[r2SCAN ΔSCF] a-InGaZnO4, In atom (neighbours O at 2.12, 2.19, 2.19, 2.21 and 2.28 Å; H at 1.79 Å; nearest metal Ga at 2.96 Å; 1.79 Å from the defect) at interstitial H (charge -1; as H on metal; nearest metals In at 1.8 Å, In at 1.8 Å, Ga at 2.7 Å, Ga at 3.1 Å and In at 3.2 Å) (remark: not checked against measurements; a learned potential made the glass; usually not the lowest form at this charge; without the cell's charged background, about 0.2 eV higher per unit of positive charge): In 3d BE shift vs. mean In BE of the defect-free film = -0.33 eV
[HSE06 ΔSCF on r2SCAN geometries] a-In2O3, In atom (neighbours O at 2.13, 2.19, 2.20 and 2.23 Å; H at 1.76 Å; nearest metal In at 3.26 Å; 1.76 Å from the defect) at an O vacancy holding one H (charge -1; as H on metal; the missing O was bonded to 3 In; nearest metals In at 2.1 Å, In at 2.4 Å, In at 2.5 Å, In at 3.2 Å and In at 3.6 Å) (remark: not checked against measurements; a learned potential made the glass; it may ionize in a larger cell; metals trap two of the electrons, and in HSE06 such forms are almost never as stable as charge +1; includes a lasting rearrangement of the glass; without the cell's charged background, about 0.2 eV higher per unit of positive charge): In 3d BE shift vs. mean In BE of the defect-free film = 0.21 eV
[HSE06 ΔSCF on r2SCAN geometries] amorphous In-Ga-Zn-O (In:Ga:Zn = 4:1:1), In atom (with a share of the trapped electrons; neighbours O at 2.10, 2.17, 2.24 and 2.29 Å; nearest metal In at 2.92 Å; 1.67 Å from the defect) at an O vacancy holding one H (charge -1; as H on metal; the missing O was bonded to 3 In and 1 Ga; nearest metals In at 1.6 Å, In at 1.7 Å, In at 2.5 Å, In at 3.3 Å and In at 3.4 Å) (remark: not checked against measurements; a learned potential made the glass; it may ionize in a larger cell; metals trap two of the electrons, and in HSE06 such forms are almost never as stable as charge +1; without the cell's charged background, about 0.2 eV higher per unit of positive charge): In 3d BE shift vs. mean In BE of the defect-free film = -0.63 eV
[LAK ΔSCF on r2SCAN geometries] amorphous In-Ga-Zn-O (In:Ga:Zn = 10:1:1), In atom (with a share of the trapped electrons; neighbours O at 2.13, 2.13 and 2.14 Å; nearest metal Zn at 2.92 Å; 2.63 Å from the defect) at an O vacancy holding one H (charge -1; as H on metal; the missing O was bonded to 4 In; nearest metals In at 2.2 Å, In at 2.4 Å, In at 2.5 Å, In at 2.6 Å and In at 2.6 Å) (remark: not checked against measurements; a learned potential made the glass; it may ionize in a larger cell; metals trap two of the electrons, and in HSE06 such forms are almost never as stable as charge +1; without the cell's charged background, about 0.2 eV higher per unit of positive charge): In 3d BE shift vs. mean In BE of the defect-free film = -0.18 eV
[HSE06 ΔSCF on r2SCAN geometries] amorphous In-Ga-Zn-O (In:Ga:Zn = 2:1:1), In atom (with a share of the trapped electrons; neighbours O at 2.04, 2.15, 2.28 and 2.29 Å; nearest metal In at 2.78 Å; 2.05 Å from the defect) at an O vacancy holding one H (charge -1; as H on metal; the missing O was bonded to 3 In and 1 Zn; nearest metals In at 2.0 Å, In at 2.1 Å, Zn at 2.3 Å, In at 2.5 Å and Zn at 3.3 Å) (remark: not checked against measurements; a learned potential made the glass; it may ionize in a larger cell; metals trap two of the electrons, and in HSE06 such forms are almost never as stable as charge +1; includes a lasting rearrangement of the glass; without the cell's charged background, about 0.2 eV higher per unit of positive charge): In 3d BE shift vs. mean In BE of the defect-free film = -0.45 eV
[HSE06 ΔSCF on r2SCAN geometries] amorphous In-Ga-Zn-O (In:Ga:Zn = 3:1:1), In atom (neighbours O at 2.06, 2.10, 2.13 and 2.17 Å; H at 1.85 Å; nearest metal Ga at 3.10 Å; 1.85 Å from the defect) at an O vacancy holding one H (charge +1; as H on metal; the missing O was bonded to 2 In and 1 Zn; nearest metals In at 1.9 Å, In at 2.2 Å, Zn at 3.0 Å, Ga at 3.2 Å and In at 3.7 Å) (remark: not checked against measurements; a learned potential made the glass; includes a lasting rearrangement of the glass; without the cell's charged background, about 0.2 eV higher per unit of positive charge): In 3d BE shift vs. mean In BE of the defect-free film = -0.17 eV
[r2SCAN ΔSCF on HSE06 geometries] a-Al2O3 on a-InGaZnO4, In atom (bonded to 5 O at 2.12 to 2.35 Å and 1 N at 2.26 Å; bonded to the added N; 1.0 Å into the amorphous InGaZnO4 from the interface) at an O vacancy with added NH (charge +2; 1.4 Å into the amorphous InGaZnO4 from the interface) in a stack (remark: atoms' shifts narrowly missed their lab check; one small model of the interface; includes a wider rearrangement of the stack; the passivant doesn't stay bonded at the defect): In 3d CLS vs. the same atom with the defect absent = 0.25 eV
[r2SCAN ΔSCF] amorphous In-Ga oxide (In:Ga = 1:1), In atom (neighbours O at 2.08, 2.14, 2.26, 2.33 and 2.41 Å; H at 1.78 Å; nearest metal Ga at 2.92 Å; 1.78 Å from the defect) at interstitial H (charge -1; as H on metal; nearest metals In at 1.8 Å, Ga at 2.1 Å, In at 2.3 Å, Ga at 3.3 Å and In at 3.4 Å) (remark: not checked against measurements; a learned potential made the glass; usually not the lowest form at this charge; without the cell's charged background, about 0.2 eV higher per unit of positive charge): In 3d BE shift vs. mean In BE of the defect-free film = -0.46 eV
[PBEsol ΔSCF on HSE06 geometries] amorphous HfO2 on amorphous In3GaZn2O8, In atom (bonded to 5 O at 2.06 to 2.20 Å; 2.6 Å from the defect's centre; 3.2 Å into the amorphous In3GaZn2O8 from the interface) at N on O's site with added H (charge +3; spin moment 1 μB; 1.8 Å into the amorphous In3GaZn2O8 from the interface) in a stack (remark: atoms' shifts narrowly missed their lab check; one small model of the interface; the mean of any spin-split line; includes a wider rearrangement of the stack; atoms move off their sites; a lower structure may be missing): In 3d chemical shift from the average binding energy in the bulk-like region of the amorphous In3GaZn2O8 in the absence of the defect = 0.46 eV
[HSE06 ΔSCF on r2SCAN geometries] amorphous In-Zn-O with In:Zn = 1:3, In atom (with a share of the trapped electrons; neighbours O at 2.12, 2.14, 2.23 and 2.27 Å; nearest metal Zn at 2.65 Å; 2.04 Å from the defect) at an O vacancy holding one H (charge -1; as H on metal; the missing O was bonded to 1 In and 3 Zn; nearest metals Zn at 1.5 Å, Zn at 1.8 Å, In at 2.0 Å, Zn at 2.5 Å and Zn at 3.1 Å) (remark: not checked against measurements; a learned potential made the glass; it may ionize in a larger cell; metals trap two of the electrons, and in HSE06 such forms are almost never as stable as charge +1; without the cell's charged background, about 0.2 eV higher per unit of positive charge): In 3d BE shift vs. mean In BE of the defect-free film = -0.12 eV
[HSE06 ΔSCF on r2SCAN geometries] amorphous In-Zn-O with In:Zn = 1:2, In atom (with a share of the trapped electrons; neighbours O at 2.13, 2.14, 2.25 and 2.31 Å; nearest metal In at 3.00 Å; 4.82 Å from the defect) at an O vacancy holding one H (charge -1; as H on metal; the missing O was bonded to 2 In and 2 Zn; nearest metals Zn at 1.9 Å, Zn at 2.0 Å, In at 2.2 Å, In at 2.4 Å and Zn at 3.3 Å) (remark: not checked against measurements; a learned potential made the glass; it may ionize in a larger cell; metals trap two of the electrons, and in HSE06 such forms are almost never as stable as charge +1; without the cell's charged background, about 0.2 eV higher per unit of positive charge): In 3d BE shift vs. mean In BE of the defect-free film = -0.81 eV
[HSE06 ΔSCF on r2SCAN geometries] amorphous In-Ga-Zn oxide (In:Ga:Zn = 1:1:2), In atom (neighbours O at 2.14, 2.16, 2.17, 2.23, 2.28 and 2.31 Å; nearest metal Zn at 2.79 Å; 3.24 Å from the defect) at interstitial H (charge +1; as a hydroxyl; nearest metals Zn at 2.3 Å, Ga at 2.4 Å, Ga at 2.7 Å, Zn at 2.9 Å and Zn at 3.1 Å) (remark: not checked against measurements; a learned potential made the glass; includes a lasting rearrangement of the glass; without the cell's charged background, about 0.2 eV higher per unit of positive charge): In 3d BE shift vs. mean In BE of the defect-free film = 0.00 eV